The (110) surface of tetragonal Ru2PtNi2Al5 [P4/mmm, #123] (6.4-Å-thick slab) was studied in r²SCAN, where its work function φ equals 4.76 eV.
Within PBEsol, neutral antisite Pt on the Ni sublattice (site 2 of 5) in monoclinic IrPt2Ni5Si8 [Pm, #6] (32-site supercell, all Δμ = 0 relative to the elemental phases) is found to have a formation enthalpy of -0.27 eV.
Within r²SCAN, a Cd-on-Zn substitution in cubic ZnPb [Pm-3m, #221] (substituted fraction x = 1/16) is found to have a mean density of states in a window of roughly ±0.4 eV centred on E_F of 0.439 states/eV per atom.
The (11-20) surface of Ga3As2Sb [P3m1] (8.4 Å film) was studied in PBE, where its electron affinity χ equals 3.92 eV.
Within PBE+D3, a 2D slab of rhombohedral Sb2SeTe2 [R3m, #160] (1-layer-thick film) (remark: doubtful) is found to have an ionization potential (IP) of 4.86 eV.
Within PBEsol, orthorhombic ordered Mg0.25Zn0.75O [Imm2, #44] is found to have an enthalpy of formation of -1.74 eV per atom.
Within rev-vdW-DF2, a 2D slab of tetragonal AgPb4O4Cl [P4/n, #85] (2 ML) is found to have a ⟨d_NN⟩ of 2.306 angstrom, a height difference Δz between the highest and lowest atoms of 12.15 angstrom and a mean interlayer spacing ⟨d⟩ of 6.287 angstrom.
Within revPBE, neutral antisite Al on the Sc sublattice in rhombohedral ScGa2AlO6 [R3, #146] (40-site supercell, all Δμ = 0 relative to the elemental phases) (remark: doubtful: it includes the strain energy of another functional's geometry) is found to have a formation enthalpy of 1.35 eV.
Within EAM (force field), the (110) surface of CuAl [P4/mmm] (6.2 Å film) is found to have a specific surface energy of 1.43 J m-2.
Within PBE+D3(BJ), a neutral Br vacancy in orthorhombic GaSBr [Pmmn, #59] (24-atom host supercell) is found to have an average outward displacement of the defect's nearest neighbors of 0.265 angstrom and a max. displacement of host atoms of 0.268 angstrom.
B2 CoFe [Pm-3m, #221] was studied in PBE (remark: doubtful), where its mean density of states in a window of roughly ±0.4 eV centred on E_F equals 0.695 states/eV per atom and its spin polarization near the Fermi level equals -56.38 %.
The (0001) surface of corundum-type In2O3 [R-3c] (7.3 Å film) was studied in PBEsol+D3(BJ) (remark: doubtful: it includes the strain energy of another functional's geometry), where its specific surface energy equals 1.44 J m-2.
monoclinic BeCd4Se2Te3 [Cm, #8] was studied in PBEsol+D3, where its harmonic mean of the directional hole effective masses equals 0.188 m_0.
orthorhombic Zr2TaAu [Ama2, #40] was studied in EAM (force field), where its incompressibility equals 132 GPa.
The (11-20) surface of InAlN2 [P3m1] (8.3 Å film) was studied in revPBE+D3(BJ), where its electron affinity χ equals 4.18 eV.
Within PBE, the (010) surface of orthorhombic ordered NiGe0.5Si0.5 [Pmc21, #26] (17.2-Å-thick slab) is found to have a ⟨d_NN⟩ of 2.309 angstrom, a distance between the top and bottom atomic planes of the slab of 15.73 angstrom and a minimum nearest-neighbour distance of 2.232 angstrom.